First-principles data

r2SCAN gives an O atom (bonded to 1 In, 1 Ga and 1 Zn; to 1 In, 2 Ga and 1 Zn without the defect; 3.53 Å from the defect) at an O vacancy holding one H (charge -1; as H on metal; the missing O was bonded to 1 Ga and 2 Zn; nearest metals Ga at 1.6 Å, Zn at 2.4 Å, Zn at 2.8 Å, Zn at 3.3 Å and Ga at 3.3 Å) in InGaZnO₄ (amorphous, low density, 5.53 g/cm³) (remark: such values missed their lab check; a learned potential made the glass; metals trap two of the electrons, and in HSE06 such forms are almost never as stable as charge +1) a C_Q (e²qQ/h) of ¹⁷O of 4.84 MHz and an asymmetry parameter of the nuclear quadrupole interaction of 0.30.